First-principles data

| Formula | Symmetry | Functional | Average net Bader charge per Li atom [e] | Average net Bader charge per Sr atom [e] | Average net Bader charge per Cu atom [e] | Average net Bader charge per N atom [e] |
|---|---|---|---|---|---|---|
| LiSr2CuN2 | P42/mnm | DFT-r2SCAN | 0.85 | 1.40 | 0.04 | -1.85 |